Computed values

Compound & Space group & System & Functional & Remark & Result \\
\hline
reaction Mo(N(CH3)2)4* + O* → Mo(CH3NCH2)(N(CH3)2)3* + OH* on Mo(321) & - & - & rev-vdW-DF2 & this method puts whole depositions too far uphill & reaction energy E$_{rxn}$, non-interacting separate adsorbates -0.01 eV \\
TaI$_2$ adsorbate on Al$_3$Ta(110), Al-terminated & - & - & rev-vdW-DF2 & this method missed its lab check & formation energy w.r.t. Ta(s) + HI(g) + H$_2$(g) -2.52 eV \\
fluorinated bixbyite In2O3(111), with 3.4 F per nm² & - & reaction In* + 3 F* + H2(g) → In vacancy + InHF2(g) + HF(g) at a top In atom (originally bonded to 3 O and 3 F), 1.78 nm² cell & rev-vdW-DF2//r2SCAN+rVV10 & r2SCAN+rVV10 missed its lab check on which materials etch & ΔE$_{rxn}$ per atom removed (overall reaction) 5.58 eV \\
Si$_{0.5}$Ge$_{0.5}$(100)-(2×1) with one Cl per dimer atom, after substituting F for 6.5 Cl per nm² & - & cell area 1.23 nm² & r2SCAN+rVV10 & a rebuilt layer, which a real surface needn't reach; one random arrangement of the alloy & mean q$_{Bader}$(Si) before modification, lifted surface Si bonded to 3 added F atoms 1.05 e; mean q$_{Bader}$(Si) after modification, lifted surface Si bonded to 3 added F atoms 2.60 e; mean intact Si–Ge back-bond length prior to modification for a raised surface Si atom that binds 3 added F 2.461 angstrom; average length of the intact Si–Ge back bonds after surface modification (lifted surface Si bonded to 3 added F) 2.345 angstrom \\
baddeleyite-type hafnium oxide & - & O vacancy adjacent to Ti substituting for Hf, charge 0, spin 1, on the O site with 3 Hf at a mean 2.08 Å, about C1 symmetry, nucleus: Hf with 6 O at 2.01 to 2.24 Å, 3.35 Å from the atom with the most spin & DFT-HSE06 & - & site spin magnetisation (Voronoi-cell integration) 0.174 electrons; atomic s spin population ρ$_s$ (PAW sphere) 0.002 electrons; local p-channel spin population (PAW-sphere projection) 0.005 electrons; N$_d$↑ − N$_d$↓ in the atom's PAW sphere 0.083 electrons \\
α-cristobalite SiO2(101) with 4.9 single silanols per nm² & - & reaction Hf-O-H* + SiCl4 → Hf-O-SiCl3* + HCl (next cycle's ligand exchange; following O-H* + HfCl4 → O-HfCl3* + HCl and then O-HfCl3* + H2O → O-HfCl2(OH)* + HCl and then O-HfCl2(OH)* + H2O → O-HfCl(OH)2* + HCl and then O-HfCl(OH)2* + H2O → O-Hf(OH)3* + HCl; the grafted Hf is bonded to one O and one OH of the surface), 1.63 nm² cell & r2SCAN+rVV10 & this method missed its lab check on barriers & E$_a$ from an intermediate 1.04 eV; transition-state energy relative to the separated reactants -0.21 eV; activation energy of the reverse reaction starting from an intermediate 1.13 eV; ΔE‡_overall, largest rise from any state to a subsequent one, desorption step included 1.04 eV \\
tungstenite (tungsten disulfide) & P6$_3$/mmc & Na substituting for W & DD-RSH-CAM & - & maximum stable charge state 0.00 e; q$_{min}$ (lowest stable charge state) -2 e \\
the aqueous cleavage of the Si-O bond of Si(CH3)3-OSiH3 (a cluster model of a low-k organosilicate) by HO2⁻ (keeping its O-O bond) & - & 3 further explicit waters, etchant at 1 mol/L, associative path & LC-ωPBE-D3(BJ)/SMD//B3LYP-D4 & this method missed its lab check & Gibbs free energy barrier at 25 °C (largest rise from the reactants or any preceding minimum) 68.1 kJ mol⁻¹; log10 of the reaction rate per bond in 1/s from the Eyring equation at 25 °C with 1 M etchant 0.9 \\
Zr substituting for Al at the Σ5 (310)[001] symmetric tilt grain boundary in CsCl-type NiAl & - & one solute atom per 0.78 nm² & DFT-r2SCAN & not checked against measurements; the host has moments that may be an artifact & Rice-Wang ΔW$_{sep}$ per solute, no solute migration to a better surface site after cleavage (< 0 embrittling) 0.22 eV; change in work of separation per unit area (solute left in its as-cleaved position) 0.05 J/m²; ΔE$_{seg}$,surf vs substitutional site in bulk NiAl, as-cleaved solute position, negative if bound -0.77 eV \\
dissociative attachment process e + PbO$_2$ → O⁻ + PbO in the gas phase & - & - & r2SCAN-D4//ωB97X-D3(BJ) & not checked against measurements & thermochemical reaction threshold ΔE(0 K) 0.40 eV \\
V_O–2H complex near the interface of a-Al$_2$O$_3$ on a-InGaZn$_4$O$_7$ & - & at a depth of 5.2 Å in amorphous Al$_2$O$_3$ from interface 1 & DFT-HSE06 & one site in one model; this method missed its lab check & a$_{iso}$ (17O, atom with the most spin, q = +1) -121.5 MHz \\
InGaZnO$_4$ (amorphous, low density, 5.24 g/cm³) & - & O atom (neighbours Ga at 2.00 Å (which has 4 O), Ga at 2.01 Å (5 O), In at 2.18 Å (4 O), In at 2.24 Å (4 O); 3.16 Å from the defect) at an O vacancy (charge +1; the missing O was bonded to 2 In and 2 Zn; nearest metals In at 2.2 Å, Zn at 2.4 Å, In at 2.5 Å, Zn at 2.6 Å and Ga at 3.7 Å) & HSE06 on r2SCAN geometries & not checked against measurements; a learned potential made the glass; this form is never the stable one in HSE06 & oxygen-17 isotropic hyperfine coupling (HFC) -141 MHz; oxygen-17 principal hyperfine parameter A of smallest magnitude -118 MHz; principal ¹⁷O hyperfine coupling constant of intermediate magnitude -119 MHz; largest-magnitude principal value of the ¹⁷O hyperfine tensor -187 MHz \\